Calculated properties

hexagonal InGaO3; r²SCAN, harmonic; min. optical phonon freq. at Γ (DFT-r2SCAN, neg. if imag.): 87 cm^-1; ω_max(Γ) (r2SCAN, no LO-TO splitting): 674 cm^-1; r2SCAN frequency of the softest cell-doubling mode (imaginary shown as negative): 52 cm^-1; r2SCAN imaginary soft-mode frequency (most negative value, 0 if none): 0 cm^-1; maximum phonon frequency (r2SCAN): 677 cm^-1; mean vibrational frequency from the r²SCAN functional: 357.4 cm^-1
Sc5P3 in No. 193; r²SCAN+rVV10, from the optical spectrum; Drude plasma energy ħω_p: 2.50 eV
ordered TeBr0.5Cl0.5 in No. 12; HSE06; calculated minimum direct energy gap: 1.51 eV
CaAg10Zn2 (011) surface in No. 69; r²SCAN; γ_surf: 0.91 J/m2
Sr2Zn3O5 in No. 71; HSE06 with spin-orbit coupling where it matters, at 300 K; HSE06 density-of-states hole mass mdh: 4.05 m_0; conduction-band DOS effective mass from HSE06: 0.34 m_0
MgVO3 in No. 2; r²SCAN+U; mass per unit volume: 4.09 g/cc; formation energy with respect to competing phases: 22 meV/atom
La4In2O in I4/mmm; r²SCAN; photon-energy span of the hyperbolic band: 0.00 eV; chroma in the L*a*b* color space: 3; lightness index L*: 75; colour coordinate a*: 3; CIE b*: 2; lowest of the three principal plasma energies: 1.50 eV
ordered ZnGe0.5Si0.5P2 in No. 82; r²SCAN+rVV10; magnetization M: 0.00 μ_B/atom
Na3VO4 (120) surface in No. 31; r²SCAN; γ_surf: 0.44 J/m2
La2Rh6B in No. 225; r²SCAN; bulk elastic modulus: 164 GPa
Sc3Ga5O12 in No. 230; r²SCANh; ε(0): 20.2
MgSn2O5 (110) surface in No. 63; r²SCAN; valence band maximum below the vacuum level: 7.03 eV
Ga4GeO7 in No. 31; DD-r²SCANH with spin-orbit coupling; Eg^dir − Eg (DD-r2SCANH): 0.24 eV
Mn6Si2B (10-10) surface in No. 189; r²SCAN; γ_surf: 2.10 J/m2
ScGaO3 in No. 185; a fit to the RPA's screening (on r²SCAN's bands); range-separation parameter: 1.45 Å⁻¹
Ca2BN in No. 62; r²SCAN; magnetization M: 0.00 μ_B/atom